Computed values

| Formula | Case | Method | Remark | Vertical transition energy for radiative hole capture, initial charge state +3 [eV] | Vertical hole photoionization energy of the defect in charge state +4 [eV] |
|---|---|---|---|---|---|
| monoclinic hafnia | carbon interstitial defect, total magnetization (μB): 0 for q = +4, 1 for q = +3, metastable minimum for q = +4 | HSE | one charge is never the lowest (negative U); the host also self-traps holes; such energies were too low in their lab check | 0.30 | 4.55 |